| compound | symmetry | case | method | average outward movement of the atoms coordinating the defect site [Å] | maximum host-atom displacement [Å] |
|---|---|---|---|---|---|
| monoclinic Si₆Ge₅Sn | #6 | neutral V_Ge (site 2 of 5), 24 atoms/cell | DFT (r2SCAN) | -0.641 | 2.484 |